Simulation summary

Formula	Case	Functional	Spin moment inside the atomic spheres of the molybdenum at 14.14 fs [μ_B]	Spin moment inside the atomic spheres of the molybdenum at 26.44 fs [μ_B]	Spin moment inside the atomic spheres of the molybdenum at 43.42 fs [μ_B]	Spin moment inside the atomic spheres of the molybdenum at 62.4 fs [μ_B]	Spin moment inside the atomic spheres of the molybdenum at 80.4 fs [μ_B]	Spin moment inside the atomic spheres of the molybdenum at 105.36 fs [μ_B]
(100)-oriented molybdenum with 7.6 × 10¹⁴ sulfur atoms/cm² added to its bare surface	recoil ejection of Mo from the surface, 0 K, 0.79 nm² cell, one trajectory: Mo kicked outward along the normal with 8.432 eV, 9 Mo-Mo and 4 Mo-S bonds to the surface, 1.25 Å below the topmost atom	r2SCAN molecular dynamics	0.00	1.85	3.02	3.57	3.85	4.09